Simulation summary

4H-SiC, doped with 10^20.5 cm⁻³ Al, grown at 1450 °C with anion share 1 and 10^−1 bar of hydrogen, annealed at 1200 °C; VASP (PBEsol with hybrid band edges) (remark: hydrogen from H2 or its compound with the anion, whichever gives it the lower chemical potential); log10 of the holes per cm³: 17.09; log10 of the compensating charge per cm³: 19.61; supersaturation: 0.706 eV
thortveitite-type In2Ge2O7 in C2/m, (110) surface; band alignment in G0W0 (on r²SCAN's bands); ionisation energy by G0W0: 9.28 eV; electron affinity by G0W0 at the most stable face: 4.73 eV
Ca–P in 8 nm of Ga19In17N36; VASP (HSE06 on PBE+U geometries); level above the valence edge: 0.8035 eV; barrier to electron capture: 0.120 eV; log10 of the SRH lifetime: -8.45 s; internal quantum efficiency at 1000 A/cm²: 25.6 %
K2BaZnO3 in C2/m, no. 12; a learned potential, which relaxed it where DFT didn't; volume, as a learned potential alone relaxes it: 17.98 Å³ per atom; formation energy, as a learned potential alone relaxes it: -1.898 eV per atom; energy above rivals, as a learned potential alone relaxes it: 35 meV per atom